{"compound": "In- and Ta-codoped o-HfO2 (Pca2₁), In at 12.5% and Ta at 12.5% of the cation sublattice", "system": "zero stress, one Hf24In4Ta4O64 special quasirandom structure (SQS)", "method": "DFT (LDA)", "remark": "not checked against measurements", "Hill bulk modulus, B_H [GPa]": 222, "shear modulus (Voigt–Reuss–Hill average) [GPa]": 112}
{"compound": "the gas-phase silylation MoO2Br2 + SiHCl3 → MoO2(SiCl3)Br + HBr", "method": "PW6B95-D3(BJ)//ωB97X-D3(BJ)", "remark": "not checked against measurements; a species has a lower, rearranged form", "ΔH_r(T = 298 K) [kJ mol⁻¹]": 118.9}
{"compound": "H2 on the Si/Ti-terminated C54 TiSi2(131) surface (a < b < c setting)", "method": "detailed balance with unit sticking on rev-vdW-DF2", "remark": "this method missed its lab check on binding energies", "log10(k_d/s⁻¹) for desorption at 200 °C": 10.4, "log10(k_d/s⁻¹) for desorption at 300 °C": 10.9, "log10(k_d/s⁻¹) for desorption at 400 °C": 11.3}
{"compound": "c-BN", "system": "missing boron atom, charge 0, spin 3/2, about Td symmetry, nucleus: N with 4 B at 1.56 to 1.58 Å, 2.45 Å from the atom with the most spin, mean of 12 alike", "method": "DFT-HSE06", "¹⁴N A-tensor eigenvalue of smallest magnitude [MHz]": 1.41, "¹⁴N A-tensor eigenvalue of intermediate magnitude [MHz]": 1.42, "principal ¹⁴N hyperfine coupling constant of largest magnitude [MHz]": 3.92, "core spin-polarisation contribution to the ¹⁴N Fermi contact term [MHz]": -0.74}